## LiMgCdInTe4 in I-4
HSE06 results
computed least direct gap: 2.31 eV
density: 4.69 g/cm³

## W3IrC2 in P-6m2
r2SCAN results
shear modulus: 234 GPa
Young's modulus: 581 GPa

## Mo3Ni2Si3 (010) surface in No. 63, no spin
r2SCAN results
work function: 4.67 eV

## Mg3O2S in Pmm2
r2SCAN+rVV10 results
computed least direct gap: 2.91 eV

## Ag2O5S2 in No. 1
r2SCAN+rVV10 results
density: 4.83 g/cm³
energy above competing phases: 22 meV/atom
cohesive energy: 3.94 eV/atom

## Ni2MnO2(BO3) in Pbam
a test of r2SCAN+U's magnetic order (no splitting calculated) results
mean altermagnetic splitting in HSE06: 0.000 eV

## Al2As4W in No. 8
r2SCAN+rVV10 results
largest atomic moment: 0.15 μB
magnetisation: 0.00 T
size of the spin polarisation at Fermi level: 10 %
lead of parallel spins over the best other order: 5 meV per magnetic atom

## F4GeZn in No. 62
r2SCAN results
density: 3.69 g/cm³
energy above competing phases: 63 meV/atom
cohesive energy: 3.83 eV/atom

## NO2 in No. 1
rev-vdW-DF2 results
energy of formation: -0.21 eV/atom

## TaGaC in P4/nmm
r2SCAN results
density: 10.40 g/cm³
cohesive energy: 6.56 eV/atom
states at Fermi level: 0.263 per eV per atom

## Ta2NbFe4Al in P4/mmm
r2SCAN results
volume: 13.8 Å³/atom

## BCuO3 in No. 167
r2SCAN results
shear modulus: 103 GPa
Young's modulus: 261 GPa

## C3Fe6Ge2Lu3Si in No. 63
r2SCAN results
bulk modulus: 145 GPa

## CuGaO2 in No. 187
r2SCAN+U results
net moment: 0.00 μB/atom

## Cs4Sb2IBrCl10 in P4/mmm
HSEsol results
computed band gap: 0.79 eV

## CaO6V2 in No. 12
r2SCAN+rVV10 results
computed band gap: 3.15 eV

## FNO2Zn4 in No. 11
r2SCAN results
volume: 13.2 Å³/atom

## LuRu4Sn2Ta (01-15) surface in No. 166
r2SCAN results
work function: 3.92 eV

## CuHgO6Se2 in No. 14
r2SCAN results
energy of formation: -0.75 eV/atom

## O5SnV2 in No. 15
r2SCAN+U+rVV10 results
largest atomic moment: 1.49 μB
magnetisation: 0.11 T
lead of parallel spins over the best other order: -8 meV per magnetic atom

## BaHfO6SrTi in No. 216
HSE06 results
computed least direct gap: 4.05 eV
computed band gap with spin-orbit coupling: 4.02 eV

## WRh3As5 in P21
r2SCAN+rVV10 results
energy of formation: -0.40 eV/atom

## AuCsHg (101) surface in No. 62
r2SCAN results
surface energy: 0.19 J/m2

## N2Nb3 in No. 193
r2SCAN results
volume: 12.5 Å³/atom